Computed values

| Compound | Symmetry | Case | Method | Theoretical minimum direct band gap [eV] |
|---|---|---|---|---|
| triclinic Ag₄In₄Se₅S₃ | P1, No. 1 | +2% biaxial strain parallel to (001) | GW (G0W0@r²SCAN) | 0.936 |
| trigonal MgCd₅Te₆ (magnesium cadmium telluride) | P3m1, No. 156 | - | DFT-PBEsol | 0.882 |